{"formula": "the gas-phase reaction GeI4 → GeI3 + I", "xc": "PBE0-D3(BJ)", "R(Ge-I_LG) in the reactant, LG = leaving group [Å]": 2.504, "Wiberg-Mayer bond order to the leaving group (total)": 0.94, "relaxed force constant of the bond that breaks [N/m]": 165, "net Bader charge on the leaving group in the reactant [e]": -0.26, "unrelaxed electronic dissociation energy [kJ mol⁻¹]": 248}